{"compound": "Ti3SnO8", "space_group": "Cmmm", "method": "r2SCAN", "hole self-trapping energy [eV]": 0.20, "depth of the self-trapped hole's level [eV]": 1.05, "depth of the level of a hole self-trapped on O [eV]": 1.05}
{"compound": "tetragonal LaVO4", "method": "r2SCAN", "hole self-trapping energy [eV]": 0.40, "depth of the self-trapped hole's level [eV]": 0.99}
{"compound": "Sr2HfS4", "space_group": "Pbam", "method": "r2SCAN+rVV10", "remark": "no self-trapped carrier was found", "hole self-trapping energy [eV]": 0.00}
{"compound": "La3ZnAlS7", "space_group": "P63", "method": "r2SCAN", "remark": "no self-trapped carrier was found", "hole self-trapping energy [eV]": 0.00}
{"compound": "LiCaAs", "space_group": "Pnma", "method": "r2SCAN", "remark": "no self-trapped carrier was found", "hole self-trapping energy [eV]": 0.00}
{"compound": "ilmenite LiNbO3", "method": "r2SCAN", "hole self-trapping energy [eV]": 0.77, "depth of the self-trapped hole's level [eV]": 2.16}
{"compound": "ordered CuAlSe1.5S0.5", "space_group": "C2", "method": "r2SCAN", "remark": "no self-trapped carrier was found", "hole self-trapping energy [eV]": 0.00}
{"compound": "GaOF", "space_group": "Pmn21", "method": "r2SCAN", "hole self-trapping energy [eV]": 0.81, "depth of the self-trapped hole's level [eV]": 2.27}
{"compound": "MgZnS2", "space_group": "Pna21", "method": "r2SCAN", "remark": "no self-trapped carrier was found", "hole self-trapping energy [eV]": 0.00}
{"compound": "Ba3SrNb2O9", "space_group": "P63/m", "method": "r2SCAN", "hole self-trapping energy [eV]": 0.89, "depth of the self-trapped hole's level [eV]": 2.38}
{"compound": "HfTeO5", "space_group": "Cc", "method": "r2SCAN", "hole self-trapping energy [eV]": 0.80, "depth of the self-trapped hole's level [eV]": 1.89}
{"compound": "MgHgO2", "space_group": "R-3m", "method": "r2SCAN", "remark": "no self-trapped carrier was found", "hole self-trapping energy [eV]": 0.00}
{"compound": "MgHgZn2Se4", "space_group": "I-42m", "method": "r2SCAN", "remark": "no self-trapped carrier was found", "hole self-trapping energy [eV]": 0.00}
{"compound": "double perovskite Ba2MgWO6", "space_group": "Fm-3m", "method": "r2SCAN+rVV10", "hole self-trapping energy [eV]": 0.433, "depth of the self-trapped hole's level [eV]": 1.55}
{"compound": "Tm2ZnS4", "space_group": "Pnma", "method": "r2SCAN", "remark": "no self-trapped carrier was found", "hole self-trapping energy [eV]": 0.00}
{"compound": "Ga4SiC4", "space_group": "P63mc", "method": "r2SCAN", "remark": "no self-trapped carrier was found", "hole self-trapping energy [eV]": 0.00}